Relaxed structures from a DFT study of the gas-phase ligand exchange Ta(CH3)2Cl3 + Al(CH3)3 → Ta(CH3)3Cl2 + Al(CH3)2Cl

They can include metastable forms and fragments. Learned potentials proposed many of the starting structures.

The products' complex (1 Al, 5 C, 3 Cl, 15 H and 1 Ta atoms, singlet), relaxed in ωB97X-D3(BJ):
25
pbc="F F F"
Ta -0.419 -0.489 1.286
C -2.213 0.578 1.788
H -2.015 1.663 1.751
H -2.528 0.313 2.808
H -3.035 0.357 1.088
C -1.438 -2.161 2.188
H -0.73 -3.002 2.274
H -1.786 -1.903 3.198
H -2.295 -2.49 1.581
Cl 1.996 0.017 0.411
Cl -0.827 1.063 -0.719
Cl 0.728 -0.298 3.279
Al 1.356 1.228 -1.389
C 1.613 0.225 -3.034
H 2.688 0.148 -3.275
H 1.129 0.74 -3.882
H 1.211 -0.8 -2.998
C -0.341 -1.956 -0.306
H 0.116 -2.895 0.045
H -1.377 -2.173 -0.62
H 0.215 -1.607 -1.186
C 1.9 3.072 -1.113
H 1.423 3.748 -1.843
H 1.636 3.432 -0.105
H 2.992 3.189 -1.229

An intermediate (1 Al, 5 C, 3 Cl, 15 H and 1 Ta atoms, singlet), relaxed in ωB97X-D3(BJ):
25
pbc="F F F"
Ta -0.743 -0.153 1.134
C -2.098 1.307 1.927
H -1.647 2.306 2.021
H -2.371 0.944 2.935
H -3.013 1.389 1.321
C -0.91 -1.494 2.803
H -0.533 -1.03 3.727
H -1.961 -1.791 2.946
H -0.328 -2.416 2.621
Cl -2.266 -1.437 -0.031
Cl -0.905 1.73 -0.733
Cl 1.167 0.785 2.032
Al 0.749 0.538 -1.607
C 0.807 -1.192 -0.33
H 1.881 -1.026 -0.547
H 0.399 -1.903 -1.06
H 0.888 -1.748 0.625
C 2.416 1.529 -1.43
H 2.612 1.85 -0.394
H 2.388 2.439 -2.054
H 3.286 0.938 -1.767
C 0.141 -0.269 -3.273
H -0.834 -0.77 -3.149
H 0.02 0.494 -4.061
H 0.855 -1.019 -3.657

The reactants' complex (1 Al, 5 C, 3 Cl, 15 H and 1 Ta atoms, singlet), relaxed in ωB97X-D3(BJ):
25
pbc="F F F"
Ta -1.426 2.098 -0.524
C -0.733 0.92 -2.15
H -1.257 -0.045 -2.198
H 0.334 0.71 -1.946
H -0.814 1.444 -3.112
C 0.018 2.734 0.899
H 0.999 2.436 0.486
H -0.107 2.244 1.875
H 0.006 3.827 1.018
Cl -3.646 2.495 -0.206
Cl -0.995 3.999 -1.737
Cl -1.548 0.056 0.695
Al 0.491 -1.572 0.524
C 0.086 -2.44 2.235
H 0.112 -1.735 3.083
H -0.905 -2.925 2.236
H 0.827 -3.231 2.455
C 1.978 -0.281 0.483
H 2.013 0.369 -0.408
H 2.925 -0.852 0.476
H 2.012 0.363 1.378
C -0.015 -2.491 -1.139
H 0.413 -3.51 -1.139
H -1.108 -2.618 -1.229
H 0.343 -1.995 -2.056
